| crystal | system | theory | remark | result |
|---|---|---|---|---|
| amorphous SiO2 film surface with an areal OH density of 4.1/nm² | reaction O-H* + Ru(PhEt)(Et-chd) → O-Ru(PhEt)(Et-chd·H)* (Ru(PhEt)(Et-chd) = (1-ethyl-1,4-cyclohexadiene)(ethylbenzene)ruthenium) at a full inhibitor layer of (dimethylamino)trimethylsilane (bound by SiMe3(NMe2) + H* → SiC3H9* + C2H7N; 2.8 per nm²), 1.45 nm² cell | rev-vdW-DF2//r²SCAN+rVV10 | not checked against measurements; a higher saddle may lie on the way; a spectator ligand has slipped on or left its metal; an unconfirmed saddle; crowded by its periodic images; one patch of a glass that a learned potential made; the slab has a lower form | surface reaction barrier starting from the adsorbed state 3.86 eV |
| Si(001)-(2×1):H | reaction SiHCl(g) + H* → SiH2Cl* (insertion in a surface bond) at a surface Ge atom next to Si, 2.36 nm² cell | r²SCAN+rVV10 | not checked against measurements; a lower path may exist | barrier height referenced to the adsorbed state 0.27 eV; apparent barrier referenced to separated reactants -0.70 eV; barrier for the reverse reaction 1.98 eV |
| Si(100)-(2×1) passivated with one F per dimer atom (two per dimer) | etch step (*Ge)(*Si)SiF2 → the surface without it + SiF2(g) (SiF2 leaving; once the site has reacted with 1 F2; Ge in place of one of the site's Si neighbours), 1.18 nm² cell | r²SCAN+rVV10 | this method missed its lab check on barriers; no saddle was found | reaction barrier 3.15 eV; overall barrier including desorption (largest rise from any state to a later one) 3.15 eV |